At the DFT-PBEsol level, neutral antisite Si on the Zn sublattice (SiZn) in ZnSiN2 (R-3m) (28-atom cell) shows a mean outward relaxation of the nearest neighbours around the defect of 0.010 Å and a largest displacement magnitude among host-lattice atoms of 0.068 Å.

According to DFT-PBEsol, a neutral lattice vacancy (VLi) (site 2 of 2) in 9R Li (48-atom cell) has a mean outward relaxation of the nearest neighbours around the defect of -0.025 Å and a largest displacement magnitude among host-lattice atoms of 0.056 Å.

According to DFT-PBE, a neutral Se vacancy (VSe) (site 2 of 5) in Cd6SSe5 (Cm) (24-atom cell) has a mean outward relaxation of the nearest neighbours around the defect of -0.146 Å and a largest displacement magnitude among host-lattice atoms of 0.870 Å.

According to DFT-PBE, a neutral Ti vacancy (VTi) in TiW2 (Cmmm) (36-atom cell) (remark: doubtful: the result may have an error that comes from the set-up or the analysis) has a mean outward relaxation of the nearest neighbours around the defect of -0.033 Å.

At the DFT-PBE level, a neutral C vacancy (VC) (next to 3 Nb and 3 Ta) in TaNbC (P2/m) (24-atom cell) shows a mean outward relaxation of the nearest neighbours around the defect of 0.039 Å and a largest displacement magnitude among host-lattice atoms of 0.109 Å.

According to DFT-PBE, neutral antisite Al on the Ga sublattice (AlGa) (site 1 of 6) in InGa6AlN8 (Cm) (32-atom cell) has a mean outward relaxation of the nearest neighbours around the defect of -0.052 Å and a largest displacement magnitude among host-lattice atoms of 0.063 Å.

According to DFT-PBE, neutral antisite Cu on the Al sublattice (CuAl) in RuCuAl4 (P4/mmm) (24-atom cell) has a mean outward relaxation of the nearest neighbours around the defect of -0.084 Å and a largest displacement magnitude among host-lattice atoms of 0.254 Å.

At the PBE+D3(BJ) level, a neutral Se vacancy (VSe) (site 1 of 3) in In4Se3S (P3m1) (32-atom cell) shows a mean outward relaxation of the nearest neighbours around the defect of -0.261 Å and a largest displacement magnitude among host-lattice atoms of 0.266 Å.

At the r²SCAN+D3(BJ) level, a neutral Pt vacancy (VPt) (next to 6 S) in PtSeS (P3m1) (36-atom cell) shows a mean outward relaxation of the nearest neighbours around the defect of 0.123 Å and a largest displacement magnitude among host-lattice atoms of 0.388 Å.

According to PBE+D3(BJ), a neutral Se vacancy (VSe) (site 1 of 3) in Hf2Se3Te (P2_1/m) (24-atom cell) has a mean outward relaxation of the nearest neighbours around the defect of 0.055 Å and a largest displacement magnitude among host-lattice atoms of 0.088 Å.

According to DFT-PBE, a neutral Bi vacancy (next to 4 Ga) in InGa2Bi3 (P3m1) (24-atom cell) has a mean outward relaxation of the nearest neighbours around the defect of -0.075 Å and a largest displacement magnitude among host-lattice atoms of 0.889 Å.

According to DFT-r2SCAN, a neutral Mg vacancy (VMg) in MgTi2O4 (I4_1/amd) (28-atom cell) has a mean outward relaxation of the nearest neighbours around the defect of 0.117 Å and a largest displacement magnitude among host-lattice atoms of 0.117 Å.

According to DFT-PBEsol, a neutral Zn vacancy (VZn) (site 2 of 2) in Hg2Zn2S3Se (P3m1) (32-atom cell) has a mean outward relaxation of the nearest neighbours around the defect of -0.061 Å and a largest displacement magnitude among host-lattice atoms of 0.288 Å.

According to DFT-PBEsol, a neutral O vacancy (VO) (next to 1 Hf and 2 Zr) in Hf2ZrTiO8 (Pm) (24-atom cell) has a mean outward relaxation of the nearest neighbours around the defect of -0.001 Å and a largest displacement magnitude among host-lattice atoms of 0.096 Å.

At the DFT-PBEsol level, a neutral P vacancy (next to 1 Ga and 3 In) in CuPt-ordered InGaP2 (R3m) (28-atom cell) shows a mean outward relaxation of the nearest neighbours around the defect of -0.229 Å and a largest displacement magnitude among host-lattice atoms of 0.458 Å.

At the DFT-PBE level, a neutral Si vacancy (VSi) (site 2 of 2) in MoSi2C3 (P3m1) (24-atom cell) shows a mean outward relaxation of the nearest neighbours around the defect of 0.210 Å and a largest displacement magnitude among host-lattice atoms of 0.255 Å.

According to DFT-PBE, a neutral Ge vacancy (VGe) (site 6 of 6) in SiGe (P1) (36-atom cell) has a mean outward relaxation of the nearest neighbours around the defect of -0.292 Å and a largest displacement magnitude among host-lattice atoms of 0.466 Å.

According to r²SCAN+D3(BJ), a neutral W vacancy (VW) in WTiMoS6 (P3m1) (36-atom cell) has a mean outward relaxation of the nearest neighbours around the defect of 0.037 Å and a largest displacement magnitude among host-lattice atoms of 0.105 Å.

At the DFT-PBE level, a neutral Si vacancy (VSi) in SnSiO4 (I4_1/amd) (36-atom cell) shows a mean outward relaxation of the nearest neighbours around the defect of 0.034 Å and a largest displacement magnitude among host-lattice atoms of 0.093 Å.

According to DFT-PBE, a neutral Li vacancy (VLi) in LiYGa4 (P-6m2) (36-atom cell) has a mean outward relaxation of the nearest neighbours around the defect of -0.021 Å and a largest displacement magnitude among host-lattice atoms of 0.041 Å.

At the DFT-PBE level, a neutral Sc vacancy (VSc) (site 2 of 3) in YSc3AlN5 (R3m) (30-atom cell) shows a mean outward relaxation of the nearest neighbours around the defect of 0.158 Å and a largest displacement magnitude among host-lattice atoms of 0.177 Å.

According to PBE+D3(BJ), neutral antisite In on the S sublattice (InS) in In2SeS (P-3m1) (under -1.5% of biaxial strain in the (0001) plane, 32-atom cell) has a mean outward relaxation of the nearest neighbours around the defect of -0.016 Å and a largest displacement magnitude among host-lattice atoms of 0.197 Å.

According to DFT (LDA), a neutral Nb vacancy (VNb) in TaNb2N3 (P-6m2) (24-atom cell) has a mean outward relaxation of the nearest neighbours around the defect of 0.087 Å and a largest displacement magnitude among host-lattice atoms of 0.116 Å.

At the DFT-PBEsol level, a neutral vanadium vacancy (Vac_V) in Fe2VN3 (P3m1) (24-atom cell) (remark: doubtful) shows a mean outward relaxation of the nearest neighbours around the defect of 0.103 Å and a largest displacement magnitude among host-lattice atoms of 0.201 Å.